{"compound": "GaN", "system": "K migration by the interstitial mechanism, wurtzite, charge +1", "method": "r2SCAN", "remark": "this method missed its lab check", "E_mig (within the (0 0 1) plane) [eV]": 0.48}
{"compound": "θ-Al2O3", "space_group": "C2/m, no. 12", "system": "diffusion of interstitial Cl, charge state +1", "method": "r2SCAN", "Em along [0 1 0] [eV]": 0.24, "upper-bound estimate of the (2 0 -1) in-plane migration energy barrier [eV]": 2.51, "Em (3D, upper bound) [eV]": 2.73}
{"compound": "4H-SiC", "system": "diffusion of interstitial Li, charge state +1", "method": "r2SCAN", "remark": "this method missed its lab check", "E_mig (within the (0 0 1) plane) [eV]": 2.01}
{"compound": "wurtzite ZnO", "space_group": "P63mc, no. 186", "system": "diffusion of interstitial vanadium, charge state +2, unpaired electrons: 3", "method": "HSE06", "remark": "In r2SCAN a form with the displaced host atom further from the guest, or the host further rearranged, lies up to 0.2 eV below the lowest compact form; At the lowest form or the saddle a carrier is only weakly bound, and spreads over much of the supercell", "E_mig within the (0 0 1) plane [eV]": 1.11}
{"compound": "zircon-type HfSiO4", "space_group": "I41/amd, no. 141", "system": "diffusion of interstitial Pt, charge state 0", "method": "HSE06", "Em along [0 0 1] [eV]": 0.77}
{"compound": "monoclinic HfO2", "system": "V_O-mediated C_O diffusion, charge state 0", "method": "RPA+ on HSE06's orbitals", "remark": "this method missed its lab check", "Em along [0 1 0] [eV]": 2.89}
{"compound": "tetragonal SnO", "system": "diffusion of interstitial Cl, charge state -1", "method": "RPA+ on HSE06's orbitals", "remark": "this method missed its lab check", "E_mig (within the (0 0 1) plane) [eV]": 0.09}
{"compound": "zinc-blende GaSb", "system": "diffusion of interstitial Si, charge state +2", "method": "HSE06", "activation energy for 3D migration [eV]": 1.47}
{"compound": "V6Ga5", "space_group": "P63/mmc, no. 194", "system": "diffusion of interstitial vanadium, path: the easiest", "method": "r2SCAN on a learned potential's paths", "migration barrier [eV]": 2.24}
{"compound": "orthorhombic NiSi", "space_group": "Pnma, no. 62", "system": "V_Si-mediated P_Si diffusion", "method": "r2SCAN", "migration barrier at least along [0 1 0] [eV]": 1.50, "maximum E_saddle among steps that move the dopant [eV]": 1.24, "Em (3D, upper bound) [eV]": 1.69}
{"compound": "bulk 2H-WS2", "space_group": "P63/mmc, no. 194", "system": "diffusion of interstitial Li, charge state +1", "method": "HSE06", "E_mig within the (0 0 1) plane [eV]": 0.49}
{"compound": "GeO2", "space_group": "P42/mnm", "system": "Mn migration by the interstitial mechanism, rutile, charge +1, unpaired electrons: 4", "method": "r2SCAN", "remark": "At the lowest form or the saddle a carrier is only weakly bound, and spreads over much of the supercell", "Em along [0 0 1] [eV]": 0.88, "Em (3D, upper bound) [eV]": 1.54}
{"compound": "GaAlN2", "space_group": "P3m1, no. 156", "system": "migration of the N vacancy, ion charge: -3, path: the easiest", "method": "HSE06 on a learned potential's paths", "migration barrier [eV]": 2.94}
{"compound": "TiO2", "system": "Au migration by the interstitial mechanism, rutile, charge +3", "method": "CCSD(T) embedded in RPA+", "remark": "The test that the top is a first-order saddle didn't settle; this method missed its lab check", "Em along [0 0 1] [eV]": 0.86}
{"compound": "zinc-blende ZnTe", "space_group": "F-43m, no. 216", "system": "diffusion of interstitial In, charge state +1", "method": "HSE06", "remark": "The lowest form's or the saddle's largest moves, in the smaller cell and then in HSE06, add up to over 0.8 Å, so HSE06's value is less sure", "migration barrier for 3D diffusion [eV]": 0.87}
{"compound": "BaZrWO6", "space_group": "P-31c, no. 163", "system": "migration of the O vacancy, ion charge: -2, path: the easiest", "method": "HSE06 on a learned potential's paths", "migration barrier [eV]": 1.17}